Calculated properties

Compound & Symmetry & Functional & Remark & Result \\
\hline
U$_{2}$PaTl$_{3}$Se$_{6}$ & C2/m & r2SCAN+rVV10 & - & magnetic moment 0.0 μB per atom \\
Sr2CaNbO6 & P21/c & r2SCAN & - & plasma frequency 0.58 eV; rms Fermi velocity 0.77 ×10⁵ m/s; resistivity times mean free path 118 ×10⁻¹⁶ Ω m²; lowest plasma frequency 0.51 eV; highest plasma frequency 0.62 eV; resistivity times mean free path along best axis 105 ×10⁻¹⁶ Ω m² \\
TaSrON$_{2}$ & C2/m & r2SCAN & - & distance to the next valence band 0.00 eV \\
Sc6Pd5Si & Cmmm & r2SCAN & - & reflectance (450 nm) 26 %; reflectance (550 nm) 38 %; reflectance (633 nm) 53 %; reflectance (650 nm) 56 % \\
TlNa$_{4}$Cl$_{5}$ & Immm & r2SCAN+rVV10 & - & energy above hull 43 meV/atom; cohesive energy 3.26 eV/atom; density 3.26 g/cm³; formation energy with spin-orbit coupling -1.901 eV/atom \\
burpalite (ZrCaNa$_{2}$Si$_{2}$O$_{7}$F$_{2}$) & - & r2SCAN & - & mean Bader charge (Na) 0.90 e; mean Bader charge (Ca) 1.65 e; mean Bader charge (Zr) 2.79 e; mean Bader charge (Si) 3.32 e; mean Bader charge (O) -1.60 e; mean Bader charge (F) -0.84 e \\
Y6MgRu5 & Immm & r2SCAN & - & absorption of a small sphere in water (400 to 700 nm) 19 μm²/μm³; absorption of a small sphere in water (700 to 1350 nm) 6.2 μm²/μm³ \\
MgNi2Sn2 & Pmmn & r2SCAN & metallic, and in good metals electrons carry most of the heat & bulk over shear modulus 1.89; longitudinal sound speed 4.88 km/s; transverse sound speed 2.71 km/s; mean sound speed 3.02 km/s; Debye temperature 349 K; minimum lattice thermal conductivity 0.86 W/(m K) \\
BeAgAsO$_{4}$ & I$\bar{4}$ & r2SCAN & - & energy above hull 11 meV/atom; cohesive energy 4.59 eV/atom; density 4.84 g/cm³ \\
DyAg(C2O4)(SO4)·H2O & C2/m, No. 12 & r2SCAN+rVV10 shifted to the HSE06 gap & 4f levels left out & onset of direct absorption at 1 per μm 4.66 eV; calculated onset above band gap 0.03 eV; onset of direct absorption at 10 per μm 4.84 eV; direct absorption at 589 nm 0.00 per μm; efficiency of an ideal solar cell 0.5 μm thick by direct absorption 0.0 % \\
Os$_{2}$RbO$_{6}$ & Fd$\bar{3}$m & r2SCAN & - & quadrupole coupling size (O) 4.53 MHz; highest NQR line (O) 1.33 MHz \\
HfMg$_{15}$ & P$\bar{6}$m2 & r2SCAN & - & formation energy 0.0 eV per atom \\
magnetoplumbite-type lead hexaaluminate & - & r2SCAN & - & mean Bader basin volume (Pb) 18.4 Å³; mean Bader basin volume (Al) 3.3 Å³; mean Bader basin volume (O) 12.5 Å³ \\
Al$_{8}$Fe$_{9}$Hf$_{2}$ & R$\bar{3}$m & r2SCAN & - & field gradient Vzz (Hf) 9.39 ×10²¹ V/m²; field gradient's asymmetry (Hf) 0.00; quadrupole coupling size (Hf) 766 MHz; highest NQR line (Hf) 164 MHz \\
CuPdMgSi & F$\bar{4}$3m & r2SCAN & - & shear modulus 30.2 GPa; Young's modulus 83.9 GPa; Poisson ratio 0.39; density 6.68 g/cm³; hydrostatic bulk modulus 129 GPa; universal anisotropy index 2.1 \\
Rh2(SO4)3 & R-3 & r2SCAN & - & field gradient Vzz (S) 1.38 ×10²¹ V/m²; field gradient's asymmetry (S) 0.15; quadrupole coupling size (S) 2.32 MHz; highest NQR line (S) 1.16 MHz \\